{"compound": "amorphous InZnO_x (In/Zn = 1/5)", "system": "O atom (bonded to 1 In and 3 Zn; 3.68 Å from the defect) at an O vacancy (charge 0; the missing O was bonded to 4 Zn; nearest metals Zn at 1.7 Å, Zn at 1.8 Å, Zn at 1.9 Å, Zn at 2.1 Å and Zn at 3.2 Å)", "method": "r²SCAN", "remark": "such values missed their lab check; a learned potential made the glass; it may ionize in a larger cell", "oxygen-17 quadrupolar coupling C_Q [MHz]": 3.21, "asymmetry parameter η of the electric field gradient tensor": 0.89}
{"compound": "amorphous indium gallium zinc oxide with an atomic ratio of In:Ga:Zn = 5:1:6", "system": "O atom (bonded to 2 In and 2 Zn at 1.99 to 2.31 Å), no defects, quench #6", "method": "LAK on r2SCAN geometries", "remark": "such values missed their lab check; a learned potential made the glass", "oxygen-17 quadrupolar coupling C_Q [MHz]": 5.50}